Simulation summary

Al3ZnY3Ge2 (P-62m, no. 189) by r²SCAN → formation energy -0.69 eV per atom
CuLa2LiO2Te2 (P-4m2, no. 115) by r²SCAN → formation energy -2.30 eV per atom
Sc5Ag4Ga (P4/mmm) by r²SCAN → formation energy -0.35 eV per atom
BiHF10B2 (P2_1/m, no. 11) by r²SCAN+rVV10 → formation energy -2.77 eV per atom
Sn2Ni (Fm-3m, no. 225) by r²SCAN → formation energy -0.13 eV per atom
PtFe4Mo (F-43m, no. 216) by r²SCAN → formation energy -0.03 eV per atom
NiHg2F8 (C2/m, no. 12) by r²SCAN+U+rVV10 → formation energy -1.60 eV per atom
InAuPd2 (Fm-3m, no. 225) by r²SCAN → formation energy -0.44 eV per atom